We ran DFT-HSE06 on a complex of substitutional S and substitutional S in elemental silicon-I (spin-polarized, total moment 1 μB at charge state +1 and 0 μB at charge state 0) (remark: depends on the cell's size) and found that its ΔQ (+1/0) is 0.41 amu^½ Å and its largest atomic displacement between the +1 and 0 charge states is 0.02 Å.
We ran DFT-HSE06 on oxygen interstitial near the interface between monoclinic HfO$_2$(001) and amorphous SiO$_2$ (2.1 Å into the monoclinic HfO2 from interface 1, bonded to 1 O at charge +2, bonded to 1 Hf + 2 Si at charge -2) (remark: one site in one model; includes a wider rearrangement of the stack; the defect moves or rebonds away from this site; not converged with the cell's size; its depth differs with its charge; this method missed its lab check; includes rebonding) and found that its ΔQ (+2/0) is 28.4 amu^½ Å.
We ran DFT-r2SCAN on a complex of Ga-site Li and a missing O atom in monoclinic gallia (Ga site with 6 O neighbours at a mean 2.00 Å and O site with 3 Ga neighbours at a mean 1.87 Å, magnetic moment 1 μ_B at q = -1 and 0 μ_B at q = -2, metastable configuration at q = -1) (remark: one charge is never the lowest (negative U)) and found that its ΔQ (-1/-2) is 3.15 amu^½ Å and its largest atomic displacement between the -1 and -2 charge states is 0.23 Å.
We ran DFT-HSE06 on Al-site vanadium in cubic aluminium arsenide (spin-polarized, total moment 2 μB at charge state 0 and 3 μB at charge state -1) and found that its ΔQ (0/-1) is 2.33 amu^½ Å and its largest atomic displacement between the 0 and -1 charge states is 0.19 Å.